formula & symmetry & theory & density [g/cm³] & mean distance to the nearest neighbour [Å] & lattice constant a [Å] & lattice constant c [Å] & mean distance from the Nb site to its 14 nearest neighbours [Å] \\
\hline
NbIrGa5 & P4/mmm, tetragonal & r²SCAN & 9.197 & 2.598 & 4.207 & 6.464 & 2.912 \\